DFT results

formula	space group	system	method	defect formation energy [eV]
312 MAX phase Ti3GeC2	-	neutral Ti vacancy, Wyckoff position 4f (1/3, 2/3, 0.13), Ti-rich conditions	r²SCAN	4.80
allabogdanite (Fe2P)	Pnma	neutral P vacancy, P-rich	r²SCAN	2.33